a-InGaZnO (In:Ga:Zn = 4:1:1), In atom (bonded to 6 O at 2.10 to 2.26 Å), defect-free, quenched sample 2
functional: r2SCAN with semicore states
remark: such values missed their lab check, which had only other elements; a learned potential made the glass
quadrupole coupling C_Q of ¹¹⁵In: 155 MHz

hydrogen-covered 4H-SiC(11-20), reaction H(g) + H* → H2(g) (abstraction by a radical) at a surface Si atom, 1.07 nm² cell
functional: HSE06-D3(BJ)//r2SCAN+rVV10
remark: not checked against measurements
reaction energy (from the separated reactants to the separated products): -0.59 eV
reaction energy (from the separated reactants to the adsorbed products, before desorption): -0.67 eV
desorption energy of the gaseous product: 0.08 eV

titanium impurity at the CSL Σ3 (112)[1-10] symmetric tilt boundary in face-centred cubic copper, one solute atom per 0.63 nm²
functional: DFT-r2SCAN
remark: not checked against measurements
free-surface segregation energy from a substitutional site in bulk Cu (negative if bound) (solute at its most stable site on either fracture surface): -0.11 eV

[Ni(H2PO2)(H2O)5]⁺ cation in water, octahedral, triplet, ligand bound by 1 O; ligand, in any protonation state: hypophosphite
functional: B3LYP-D4/C-PCM with 12 explicit outer waters
mean bond length from Ni to the ligand's O: 2.088 Å
mean bond length from Ni to water: 2.111 Å
number of hydrogen bonds donated to the outer waters: 9
number of hydrogen bonds accepted from the outer waters: 7

amorphous form of InGaZnO4, O atom (neighbours Ga at 1.84 Å (which has 4 O), Ga at 1.89 Å (3 O), Zn at 1.92 Å (5 O); 2.82 Å from the defect) at an O vacancy (charge +1; the missing O was bonded to 1 In and 3 Ga; nearest metals Ga at 2.0 Å, Ga at 2.3 Å, Ga at 2.4 Å, In at 2.5 Å and Ga at 3.7 Å)
functional: DFT-r2SCAN
remark: a learned potential made the glass; it may ionize in a larger cell; this form is never the stable one in HSE06
net s spin on the atom (in its PAW sphere): 0.007 electrons
net p spin on the atom (in its PAW sphere): 0.036 electrons

elemental silicon (Si), F_Si, in the growth that favours it most, with chemical potentials relative to the elements of -4.24 eV for F and 0 eV for Si
functional: r2SCAN with HSE06 band edges
remark: an unsure finite-size correction; not checked against measurements
formation energy with Fermi level at valence band top (charge -3): 8.33 eV

amorphous In-Ga-Zn oxide (In:Ga:Zn = 2:1:2), Zn atom (bonded to 4 O; 3.42 Å from the defect) at an O vacancy (charge +2; the missing O was bonded to 3 In; nearest metals In at 2.5 Å, In at 2.5 Å, In at 2.5 Å, In at 3.3 Å and Zn at 3.4 Å)
functional: DFT-r2SCAN
remark: such values missed their lab check; a learned potential made the glass; includes a lasting rearrangement of the glass
quadrupole coupling C_Q of ⁶⁷Zn: 13.0 MHz
field-gradient asymmetry η: 0.36

zinc-blende SiGe, Ge_i, an ordered alloy, net spin 0 μB at charge +2 and 1 μB at charge +1
functional: HISS
remark: one charge is never the lowest (negative U); from an extrapolated curve; such barriers missed their lab check, and real ones can be far lower
classical capture barrier from the configuration-coordinate curves (electron capture at charge +2): 0.23 eV

atomic F adsorbed on hydroxylated wurtzite ZnO(0001), with 5.6 bridging OH per nm², coverage 0.92 per nm²
functional: RPBE-D3//r2SCAN+rVV10
remark: not checked against measurements; a self-trapped state could be lower; the gap nearly closes, so it's sensitive to the cell and method; the slab has an unscreened polarization field
adsorption energy (negative if bound): -2.95 eV
adsorption energy (against half a free F2 molecule): -1.97 eV

clean monoclinic ZrO2(001) surface
functional: PBEsol ΔSCF on r2SCAN+rVV10 geometries
remark: its lab check passed, but had no case like this; the surface is metastable, as it has a lower form
core-level O 1s binding energy (interior line, about 5 Å deep, from the vacuum level, calibrated to one measured line): 535.82 eV

clean monoclinic HfO2(-111) surface, surface Hf atom (bonded to 6 O, and to O of the adsorbate; 0.8 Å below the adsorbate-free surface's top heavy atom; one of 2 alike) beside reacted H2O2 (split into HO2 (on Hf) and H (on O)), coverage 0.76 per nm²
functional: r2SCAN on r2SCAN+rVV10 geometries
remark: other products may be lower
Bader charge of Hf (ground state): 2.64 e
Bader charge of Hf (with the core hole, counting its charge): 2.79 e
range of the initial-state Hf 4f7/2 shifts over the like atoms (highest less lowest): 0.17 eV

CaAuSn (space group Imm2, no. 44), r2SCAN structure, axes a < b < c
functional: HSE06 + Boltzmann transport with a constant mean free path
remark: the same calculation in r2SCAN missed its lab check; a component's sign depends on the scattering that is assumed; so anisotropic that a polycrystal's value can lie far from the mean
ordinary weak-field Hall coefficient at 295 K (negative if electron-like) (field along a): -5.85 ×10⁻¹⁰ m³/C
ordinary weak-field Hall coefficient at 295 K (negative if electron-like) (field along b): 16.8 ×10⁻¹⁰ m³/C
ordinary weak-field Hall coefficient at 295 K (negative if electron-like) (field along c): -8.55 ×10⁻¹⁰ m³/C
ordinary weak-field Hall coefficient at 295 K (negative if electron-like) (averaged over directions): 0.807 ×10⁻¹⁰ m³/C

gas-phase reaction ScCl2(OEt) → ScCl2 + OEt
functional: ωB97M(2)//PBE0-D3(BJ)
remark: not checked against measurements
bond dissociation enthalpy at 298 K: 492.7 kJ/mol

V_O near the HfO2/Si(001) interface, 1.0 Å into the amorphous HfO2 from interface 2, the lower (001) face of Si against HfO2, at a site bonded to 1 Hf + 1 Si
functional: DFT-HSE06
remark: one site in one model; a lower structure may be missing; this method missed its lab check
effective correlation energy U (charge +1): 0.06 eV

hydroxylated α-Al2O3(0001), with 15.3 bridging OH per nm², ordered monolayer of the aminosilane C8H21NSi (O-H* + R-SiMe2(NMe2) → O-SiMe2R* + HNMe2, R = butyl), 2.56 molecules per nm², 2 per cell
functional: optB88-vdW on rev-vdW-DF2 geometries
remark: this kind of calculation missed its lab check; such changes were mostly too negative
change in work function on coating (the step in the vacuum level, with no band bending): 0.33 eV

oxygen vacancy near the a-SiO2/a-InGaZnO4 interface (model 2), 4.4 Å into the amorphous SiO2 from interface 1, at a site bonded to 2 Si
functional: DFT-HSE06
remark: one site in one model; a metastable level; this method missed its lab check; includes rebonding
mass-weighted displacement ΔQ between the charge states (+1/0): 9.4 amu^½ Å

tetragonal (P42/nmc) Hf0.5Zr0.5O2 doped with Sn on 6.25% of the cation sites, plus uncompensated vacancies on 3.12% of the O sites, stress-free, one quasi-random Hf15Zr15Sn2O62 cell
functional: DFT-PBEsol
remark: not checked against measurements
mean optical permittivity: 5.55

V_O + 2 H near the a-Al2O3/a-SiO2 interface, 0.6 Å into the amorphous Al2O3 from interface 1
functional: HISS
remark: one site in one model; includes a wider rearrangement of the stack; the same calculation in HSE06 missed its lab check
transition level above valence band of amorphous Al2O3 (+2/0): 3.82 eV

initially bare AlN(10-10), after adsorbing 2.2 Cl per nm², 0.93 nm² cell
functional: r2SCAN+rVV10
highest occupied level of the slab's upper half (relative to vacuum): -6.11 eV
lowest unoccupied level of the slab's upper half (relative to vacuum): -3.37 eV

ruthenium monoaluminide (RuAl) (space group Pm-3m, no. 221), Mn_Ru
functional: DFT-r2SCAN
relaxation volume (216-site supercell): 1.6 Å³
distance from the defect atom to the nearest Al atom: 2.67 Å
Bader charge of the Mn defect atom: 0.13 e
local magnetic moment of the Mn defect atom along the cell's: 3.40 μB

near-interface Ge dangling bond backed by three Ge, GeO2 on Ge(001), 1.5 Å into the Ge from interface 2, total charge 0, reaction: Ge-H → bare Ge + H in a nearby bond
functional: HISS + transition-state theory with a kT/h prefactor
remark: one path at one site in one model; may include a change elsewhere in the stack; more than one step, with one saddle converged; not checked against measurements
log10 of the zero-point-corrected forward rate per second (at 125 °C): -12.5
log10 of the zero-point-corrected forward rate per second (at 400 °C): -1.9

extra Na atom in porous organosilicate glass (SiCOH) with two methyl groups to three Si, mean over cells' lowest sites
functional: DD-PBE0 on r2SCAN geometries
remark: not checked against measurements; the glass is a bond-switching model
transition level above valence band (+1/0): 8.13 eV

dissociation of SiF2N(CH3)2* into SiFN(CH3)2* and F* on Si-terminated hexagonal MoSi2(10-11)
functional: r2SCAN+rVV10//rev-vdW-DF2
remark: not checked against measurements
reaction energy (each species adsorbed separately): 0.10 eV

cobalt monosilicide (CoSi) (space group P2_13, no. 198), isolated 0.66 nm thick (100) slab, 12 atomic layers, both faces Co/Si-terminated and cut 1.32 Å above the next Co/Si layer, 300 K, current along the less conductive in-plane <100> axis
functional: PBEsol on rescaled r2SCAN geometries
remark: not checked against measurements; functionals differ widely on its moments
ballistic conductance per width (Fermi level shifted by -0.2 eV): 2.52 G₀/nm
ballistic conductance per width (Fermi level shifted by -0.1 eV): 2.97 G₀/nm
ballistic conductance per width (Fermi level shifted by +0.1 eV): 4.52 G₀/nm
ballistic conductance per width (Fermi level shifted by +0.2 eV): 4.90 G₀/nm

gas-phase dissociative ionization e⁻ + ZrCl2(OtBu) → ZrCl2 + OtBu⁺ (rearranged) + 2 e⁻
functional: B2GP-PLYP-D3(BJ)//ωB97X-D3(BJ)
remark: not checked against measurements
thermochemical threshold energy at 0 K: 11.37 eV

reaction Ru(dmbd)(CO)3* + O* → Ru(CH3C(CH)C(CH2)CH3)(CO)3* + OH* on Ru(0001), dmbd: 2,3-dimethylbutadiene
functional: optB88-vdW//rev-vdW-DF2
remark: this method puts whole depositions too far uphill; a ligand is bound by another atom than usual
reaction energy (each species adsorbed separately): 0.51 eV

wurtzite-structure AlN containing 8.33 at.% magnesium and 8.33 at.% germanium relative to total cations, stress-free, one quasi-random Al40Mg4Ge4N48 cell
functional: DFT-PBEsol
longitudinal sound speed along c at open circuit: 10.16 km/s

gas-phase reaction YCp2(vinyl) → YCp2 + vinyl
functional: a collision-limit estimate on CCSD(T)//PBE0-D3(BJ)
remark: not checked against measurements; the program warned about an electronic state
log10 of an upper bound on the high-pressure rate constant in s⁻¹ (200 °C): -19.2
log10 of an upper bound on the high-pressure rate constant in s⁻¹ (300 °C): -12.5
log10 of an upper bound on the high-pressure rate constant in s⁻¹ (400 °C): -7.9

disordered RuO2 layer on Ru(0001), with 3.8 OH per nm² (a model of ruthenium's native oxide), tricarbonyl(trimethylenemethane)ruthenium adsorbed on a full inhibitor layer of aniline (bound by aniline + OH* → C6H6N* + H2O; 3.8 per nm²), less one molecule per cell,, 1.57 nm² cell, gas at 10 Pa
functional: transition-state theory on r2SCAN+rVV10
remark: not checked against measurements; one patch of a glass that a learned potential made; with estimated vibrations
log10 of the equilibrium fractional coverage by the intact molecule, ignoring reactions (250 °C): -5.6

α-cristobalite SiO2(101) surface with 4.9 single silanol groups per nm², Mg atom (in C6H18HfMgN3O; bonded to O and N, and to 2 O of the surface) of the adsorbed product of the step Mg-O-H* + Hf(NMe2)4 → Mg-O-Hf(NMe2)3* + HNMe2 (earlier: MgCp2 binds at O-H and loses Cp as CpH, then H2O replaces the grafted group's Cp with OH, releasing CpH), coverage 0.61 per nm²
functional: r2SCAN ΔSCF on r2SCAN+rVV10 geometries
remark: not checked against measurements; the product may have lower forms
core-level Mg 2p3/2 binding-energy shift (relative to Mg bonded to 10 C in gaseous MgCp2): -0.93 eV
initial-state part of the Mg 2p3/2 shift (relative to Mg bonded to 10 C in gaseous MgCp2): -0.51 eV
final-state (screening) part of the Mg 2p3/2 shift (relative to Mg bonded to 10 C in gaseous MgCp2): -0.42 eV

a-In-Ga-Zn-O (In:Ga:Zn = 2:3:1) containing an O_i defect, at a site where it rests at charge 0 as a peroxide ion, with O bonded to Ga at 1.93 Å, Ga at 1.96 Å, and O bonded to Ga at 2.00 Å, Ga at 2.07 Å
functional: HISS
remark: a learned potential made the glass; not checked against measurements, and a related check on crystals missed; a single hole may be bound too weakly; one site in one model; includes a lasting rearrangement of the glass
effective correlation energy U: -1.17 eV

Os3Sn7 (space group Im-3m, no. 229), r2SCAN structure
functional: LAK + Boltzmann transport with a constant mean free path
remark: the same calculation in r2SCAN missed its lab check
ordinary weak-field Hall coefficient at 295 K (negative if electron-like): 10.4 ×10⁻¹⁰ m³/C